Calculated properties

* N-substituted o-Hf0.5Zr0.5O2 (Pca2₁, polar) with N on 3.12% of anion sites and compensating vacancies on 1.56% of O sites, (111) thin film under +2% biaxial strain, one quasirandom Hf16Zr16O61N2 supercell: r²SCAN+rVV10 average QTAIM atomic charge of Hf 2.72 e, average QTAIM atomic charge of Zr 2.67 e, average QTAIM atomic charge of O -1.36 e, average QTAIM atomic charge of N -1.71 e
* N-doped tetragonal (P42/nmc) HfO2 with N on 3.12% of anion sites and charge-compensating O vacancies on 1.56% of O sites, in-plane lattice fixed to that of the (001)-oriented polar phase under 0% biaxial strain, own lowest-energy orientation, Hf32O61N2 supercell: r²SCAN+rVV10 (remark: the tetragonal cell is distorted, and is tetragonal only on average) average QTAIM atomic charge of Hf 2.72 e, average QTAIM atomic charge of O -1.37 e, average QTAIM atomic charge of N -1.79 e